First-principles data

Within LC-ωPBE + transition-state theory with a kT/h prefactor, Si dangling bond back-bonded to two Si and one O near the Al2O3/Si(001) interface (0.6 Å into the Si from interface 1, the upper (001) face of Si against Al2O3, total charge 0, reaction: Si• + H2S → Si-SH + H) (remark: one path at one site in one model; the bonds that change differ from those named; the released atom ends up bonded, not free; only one step of a longer route, starting from an intermediate; not checked against measurements) is found to have a decadic logarithm of the ZPVE-corrected rate constant of the reverse reaction in s⁻¹ at 125 °C of 8.2 and a decadic logarithm of the ZPVE-corrected rate constant of the reverse reaction in s⁻¹ at 400 °C of 10.3.
a single iridium adatom at an A-type step, with its square microfacet, on Pd(111) was studied in RPBE (remark: the same calculation in r2SCAN+rVV10 missed its lab check on barriers; the adatom is metastable, as it's lower once it enters or rearranges the surface; functionals disagree on its spin; the slab's magnetism may be an artefact), where its activation energy for adatom hopping on the upper terrace equals 0.053 eV, its edge-diffusion activation barrier at the lower step edge (hop mechanism) equals 0.683 eV, its barrier for adatom descent by rolling over the step edge, from the upper-edge site equals 0.676 eV, its ES barrier for descent by hopping, E_saddle(step) − E_saddle(terrace) equals 0.550 eV and its Ehrlich–Schwoebel barrier for exchange (step-descent saddle energy minus terrace saddle energy) equals -0.127 eV.
Within r2SCAN+rVV10 on r2SCAN geometries, titanium interstitial in amorphous Si3N4 (charge state q = +4, electron chemical potential at midgap, average over the cells' most stable sites) (remark: not checked against measurements; a learned potential made the glass; the guest binds to a flaw of the glass in some cells) is found to have a solution energy referenced to bulk Ti of 2.98 eV and a formation energy with μ_Ti set to the energy of an isolated Ti atom of -1.90 eV.
The reaction W-O + HF → W-F + H-O of one molecule with one W-O bond in amorphous WO3 (at one 1.69 Å bond picked as typical, with the attacked W bonded to 6 O, and the leaving O to 1 W) was studied in transition-state theory on r2SCAN+rVV10 (remark: not checked against measurements; a learned potential made the glass; its cells are open ones, with large voids; the attacked bond doesn't fully break; no tunnelling or back reaction), where its log₁₀(k0/s⁻¹) at 25 °C, with the zero-point term absorbed into the prefactor k0 equals 13.1, its log₁₀(k0/s⁻¹) at 400 °C, with the zero-point term absorbed into the prefactor k0 equals 12.2 and its log₁₀(k0/s⁻¹) at 900 °C, with the zero-point term absorbed into the prefactor k0 equals 11.9.
Within RPBE//r2SCAN+rVV10, the ligand transfer F* + GeCl4 → Cl* + GeFCl3, which hands Cl to a top Sn atom (originally bonded to 6 F) on SnF4(001) (1.65 nm² cell) (remark: not checked against measurements) is found to have an adsorption energy before reaction (negative if bound) of 0.48 eV, a reaction energy from the separated reactants to the separated products of -0.12 eV, a reaction energy before product desorption, relative to the separated reactants of 0.22 eV and a ΔE_des of the gaseous product of -0.34 eV.
a freestanding (001)-oriented HfO2 thin film 6 cation layers thick, cut from the ferroelectric orthorhombic Pca2_1 phase (polar axis c, 1×2 cell, with 2 × (OH⁻ added on the positive face and H⁺ added on the negative face), doped with 2 N for O and 1 O vacancy per 52 Å² cell, dopants in the outermost cation layer at the polarization's positive face) was studied in r2SCAN+rVV10 (remark: not checked against measurements; includes a lasting rearrangement of the host), where its average bond-vector change from doping in cation layer 1, counting from the positively polarized face equals 0.50 Å, its average bond-vector change from doping in cation layer 2, counting from the positively polarized face equals 0.17 Å, its average bond-vector change from doping in cation layer 3, counting from the positively polarized face equals 0.04 Å, its average bond-vector change from doping in cation layer 4, counting from the positively polarized face equals 0.01 Å, its average bond-vector change from doping in cation layer 5, counting from the positively polarized face equals 0.01 Å and its average bond-vector change from doping in cation layer 6, counting from the positively polarized face equals 0.00 Å.
an Al vacancy near the interface of pseudomorphic Al0.25Ga0.75N on GaN(0001) (1.6 Å into the Al0.25Ga0.75N from interface 1, the Ga face, (0001), of GaN against Al0.25Ga0.75N, at a site bonded to 4 N) was studied in TASK (remark: one site in one model; one charge is only metastable; the defect moves or rebonds away from this site; a broken-symmetry spin state; the same calculation in HSE06 missed its lab check), where its (+2/+1) charge transition level above the VBM of GaN equals -0.29 eV.
Within LAK ΔSCF on r2SCAN geometries, a Ga atom (neighbours O at 1.83, 1.84, 1.87 and 1.89 Å; nearest metal Zn at 3.08 Å; 1.97 Å from the defect) at an O vacancy (charge +2; the missing O was bonded to 1 Ga and 2 Zn; nearest metals Zn at 2.0 Å, Ga at 2.0 Å, Zn at 2.2 Å, Ga at 3.2 Å and Zn at 3.2 Å) in a-GaZnO (Ga:Zn = 1:2) (remark: not checked against measurements; a learned potential made the glass; includes a lasting rearrangement of the glass; without the cell's charged background, about 0.2 eV higher per unit of positive charge) is found to have a Ga 2p core-level shift (CLS) from the mean Ga binding energy in the pristine film of 0.30 eV.
Within harmonic transition-state theory on r2SCAN+rVV10//rev-vdW-DF2, the reaction Ir(Me-amd)(CO)2* → Ir(CO)2* + Me-amd* on Ir(111) precovered with 7.4 Si per nm² (1.61 nm² cell, Me-amd: N,N'-dimethylacetamidinate) (remark: the same calculation in rev-vdW-DF2 missed its lab check on clean surfaces' barriers; the surface itself rearranges; the barrier may be far too high, as the path may not begin at the reactant's lowest pose; the path may rise further; only an estimate, as no saddle converged; may be too fast, as any rise to the separated fragments isn't counted) is found to have a log10 of the forward rate coefficient in s⁻¹ at 200 °C of -2.7, a log10 of the forward rate coefficient in s⁻¹ at 300 °C of 0.2 and a log10 of the forward rate coefficient in s⁻¹ at 400 °C of 2.2.
The point defect Er_Mg in cubic Mg3CdTe4 (#215) (chemically ordered alloy) was studied in r2SCAN+rVV10 with HSE06 band edges (remark: this method missed its lab check), where its lowest stable net charge equals -1 e.
Within r2SCAN with semicore states, an O atom (bonded to 3 In at 2.02 to 2.16 Å) in non-crystalline In–Ga–Zn oxide with [In]:[Ga]:[Zn] = 10:1:1 (pristine, quenched model 7) (remark: such values missed their lab check; a learned potential made the glass; the sign means little, as η is near 1) is found to have an oxygen-17 quadrupolar coupling C_Q of 5.08 MHz.
Within HSE06 ΔSCF on r2SCAN+rVV10 geometries, an F atom (bonded to B, and to Ga of the surface) of intact adsorbed BF3 on bare GaN(10-10) (coverage 1.01 per nm²) (remark: not checked against measurements; partly dissociated, with a bond stretched by over 18%) is found to have a F 1s XPS chemical shift referenced to the F atom bonded to B in the free BF3 molecule of -4.12 eV.
Within r2SCAN with semicore states, an O atom (bonded to 2 Ga and 1 Zn at 1.84 to 2.14 Å) in a-GaZnO (Ga:Zn = 2:1) (pristine, quenched model 5) (remark: such values missed their lab check; a learned potential made the glass) is found to have an oxygen-17 quadrupolar coupling C_Q of 4.48 MHz.
Within r2SCAN on HSE06 geometries, C on P's site next to C on P's site in zinc-blende InP (F-43m) (charge +1, spin 1/2, about Cs symmetry, nucleus: P with 4 In at 2.54 to 2.60 Å, 2.56 Å from the atom with the most spin, mean of 2 alike) (remark: this charge is never the stable one) is found to have a local spin population from Voronoi analysis of 0.049 electrons.
H(ads) on Al3Ta(110) (Al termination, Ta precoverage 17.9 nm⁻²) (1.4 nm² surface supercell) was studied in rev-vdW-DF2, where its total net Bader charge summed over the adsorbate atoms equals -0.55 e, its ΔΦ_ads equals 0.06 eV and its highest-frequency harmonic mode of the adsorbate equals 1293 1/cm.
A Ga atom (neighbours O at 1.83, 1.91, 1.94 and 2.23 Å; H at 1.63 Å; nearest metal In at 2.84 Å; 1.63 Å from the defect) at an O vacancy holding one H (charge -1; as H on metal; the missing O was bonded to 2 In, 1 Ga and 1 Zn; nearest metals Ga at 1.9 Å, Zn at 2.1 Å, In at 2.2 Å, In at 2.4 Å and In at 3.6 Å) in non-crystalline In–Ga–Zn oxide with [In]:[Ga]:[Zn] = 3:2:1 was studied in LAK ΔSCF on r2SCAN geometries (remark: not checked against measurements; a learned potential made the glass; it may ionize in a larger cell; metals trap two of the electrons, and in HSE06 such forms are almost never as stable as charge +1; without the cell's charged background, about 0.2 eV higher per unit of positive charge), where its Ga 2p core-level shift (CLS) from the mean Ga binding energy in the pristine film equals -0.26 eV.
Within rev-vdW-DF2, the reaction Rh(MeCp)(chd)* → Rh(cyclo[C(CH2)CHCHCHCH])(chd)* + H* on Rh(211) precovered with 11.2 H per nm² (1.78 nm² cell, chd: 1,3-cyclohexadiene) (remark: the saddle has no imaginary mode on a rigid slab) is found to have a d(C–H) at the transition state for the bond being cleaved of 1.71 Å, a net atomic Bader charges summed over the adsorbate in the transition state of 0.09 e and a ΔZPE‡ (forward) of -0.11 eV.
A C atom (bonded to 2 O and C) of intact adsorbed CF3COOH on clean anatase TiO2(101) surface (coverage 0.86 × 10¹⁴ cm⁻²) was studied in r2SCAN ΔSCF on r2SCAN+rVV10 geometries (remark: its lab check passed, but had no case like this; less sure, as electrons probably drifted into a level that the hole pulls down), where its C 1s binding energy (referenced to the vacuum level of the adsorbate-free surface, calibrated to one measured line) equals 295.08 eV.
Within r2SCAN+rVV10, the etch step (*O)3Si(NH2) + HF(g) → (*O)2SiF(NH2) + *OH (HF breaking the Si-O back bond) on α-cristobalite SiO2(101) with 4.9 NH2 per 100 Å² (1.63 nm² supercell) (remark: the saddle covers only a later part of the step; the surface is metastable, as it has a lower form) is found to have an out-of-plane dipole change per cell at the transition state (relative to the surface before reaction, positive outwards) of -0.27 e Å.
Within DFT (LDA), w-BeO:Mg with Mg at 16.7% of cation sites (zero pressure, single Be40Mg8O48 SQS realization, uniform (no nucleation or domain walls) switching through the layered hexagonal structure) (remark: the same calculation in r2SCAN+rVV10 missed its lab check; real films switch at far lower fields) is found to have an intrinsic coercive field for forward switching, from the steepest slope of the energy path of 42.8 MV/cm and an Ec,int from the path's maximum slope, backward direction of 42.5 MV/cm.
Within LAK on r2SCAN geometries, an O atom (bonded to 2 In and 2 Zn; to 2 In and 3 Zn without the defect; 3.20 Å from the defect) at an O vacancy holding one H (charge +1; as H on metal; the missing O was bonded to 2 In and 2 Zn; nearest metals Zn at 1.9 Å, In at 2.0 Å, Zn at 2.3 Å, In at 2.4 Å and Zn at 3.3 Å) in a-InZnO (In:Zn = 1:2) (remark: such values missed their lab check; a learned potential made the glass) is found to have an oxygen-17 quadrupolar coupling C_Q of 2.71 MHz.
Within r2SCAN ΔSCF, an O atom (neighbours Ga at 1.85 Å (which has 4 O), Zn at 1.97 Å (4 O), Zn at 2.01 Å (4 O), Zn at 2.03 Å (3 O); 3.35 Å from the defect) at an O vacancy (charge 0; the missing O was bonded to 4 Zn; nearest metals Zn at 1.5 Å, Zn at 1.7 Å, Zn at 2.4 Å, Zn at 2.9 Å and Zn at 3.0 Å) in a-GaZnO (Ga:Zn = 1:5) (remark: not checked against measurements; a learned potential made the glass; includes a lasting rearrangement of the glass) is found to have an O 1s core-level shift (CLS) from the mean O binding energy in the pristine film of 0.22 eV.
a single W atom adsorbed on free-standing monolayer 2H-WSe2 under −2% biaxial strain was studied in rev-vdW-DF2 (remark: the same atoms are lower as another defect; not checked against measurements), where its E^f[D^0] with bcc W as the W reservoir equals 7.47 eV, its neutral defect formation energy (W-rich) equals 7.47 eV and its neutral defect formation energy (Se-rich) equals 8.91 eV.
Within RPBE ΔSCF on r2SCAN+rVV10 geometries, a Si atom (bonded to H and N, and to 3 Ru of the surface) of intact adsorbed SiH3(NMe2) on Ru(0001), with a full layer of H in fcc hollows (coverage 0.99 per nm²) (remark: its lab check passed, but had no case like this) is found to have a Si 2p3/2 BE (vs. EF, one-point calibration to experiment) of 100.46 eV.
Within HSE06 ΔSCF on r2SCAN+rVV10 geometries, an O atom (in CH3O; bonded to C, and to 2 Zr of the surface) of reacted MeOH (split into CH3O (on Zr) and H (on O)) on bare monoclinic ZrO2(001) (coverage 0.93 per nm²) (remark: its lab check passed, but had no case like this; the surface is metastable, as it has a lower form; other products may be lower) is found to have an O 1s binding energy (referenced to the vacuum level of the adsorbate-free surface, calibrated to one measured line) of 536.95 eV and a XPS chemical shift of O 1s from the substrate component of 1.26 eV.
An In atom (neighbours O at 2.15, 2.15, 2.16, 2.19, 2.25 and 2.27 Å; nearest metal Ga at 3.24 Å; 3.62 Å from the defect) at an O vacancy with one H 3.4 Å away (charge 0; as H on metal; the missing O was bonded to 3 In and 1 Ga; the metals nearest to the vacant site are In at 1.6 Å, Ga at 2.2 Å, In at 2.3 Å, In at 3.3 Å and Ga at 3.6 Å) in a-InGaO (In:Ga = 1:1) was studied in HSE06 on r2SCAN geometries (remark: a learned potential made the glass; this form is never the stable one in HSE06), where its s-orbital spin population in the atom's PAW sphere equals 0.001 electrons, its p-projected spin density integrated over the atomic PAW sphere equals 0.001 electrons and its spin-up minus spin-down d occupation in the atom's PAW sphere equals 0.001 electrons.
Within r2SCAN+rVV10, the reaction Si-O + H2 → Si-H + H-O of one molecule with one Si-O bond in amorphous Si4O5N2 (at one 1.65 Å bond picked for a low transition state and for a low product, with the attacked Si bonded to 2 O and 2 N, and the leaving O to 2 Si at an angle of 91° to the bond, at the transition state) (remark: a learned potential made the glass; other bonds change too) is found to have a Bader atomic charge Q of the attacked silicon centre of 3.11 e, a leaving O Bader charge of -1.51 e, a Bader charge on the attacking H atom of the molecule of -0.47 e and a q_Bader(transferred H) of 0.37 e.
Interstitial Ta in alpha-Al2O3 (R-3c) (net spin 0 μB at charge +3 and 1 μB at charge +2, in a metastable form at charge +2) was studied in HISS (remark: one charge is never the lowest (negative U); it has rearranged away from the named sites; from an extrapolated curve; such barriers missed their lab check, and real ones can be far lower), where its ΔEb for electron capture, q = +3 (classical, from potential energy curves along the configuration coordinate) equals 1.10 eV.
Within G0W0@ωB97X-D3(BJ)//ωB97X-D3(BJ), gaseous LuCl3 (name: lutetium trichloride) (remark: not checked against measurements) is found to have a vertical ionization energy from occupied level 7 (counted from the HOMO, degenerate levels as one) of 24.6 eV and a vertical ionization energy from occupied level 8 (counted from the HOMO, degenerate levels as one) of 37.7 eV.
Within LAK on r2SCAN geometries, Be-doped 4H-SiC (P6₃mc, 1.56% of C sites substituted, 7.6×10²⁰ cm⁻³) (neutral dopants periodically arranged on quasi-cubic sites (4 Si neighbors, symmetry 3m), undoped lattice constants from r2SCAN, SOC omitted) (remark: not checked against measurements; another form is close in energy, and other methods may prefer it) is found to have a calculated bandgap from the top of the filled bands to the bottom of the empty bands in the doped cell, on the sampled k-mesh of 0.400 eV.
the reaction SiH4* → SiH3* + H* on Si-terminated IrSi(011) (axes b < a < c) precovered with 4.4 PF3 per nm² (1.57 nm² surface supercell) was studied in RPBE//rev-vdW-DF2 (remark: not checked against measurements; an adsorbed state may be short-lived), where its reaction energy with each species adsorbed separately equals 0.04 eV.
B_C-Sn_C in cubic diamond (carbon) (charge-state-specific ground-state geometry) was studied in DD-r2SCAN, where its transition level ε(+/0) measured from the VBM equals 1.34 eV, its rate of change with pressure of ET − EV for the (+1/0) level equals 5 meV/GPa and its d[EC − ε(+1/0)]/dP equals 0 meV/GPa.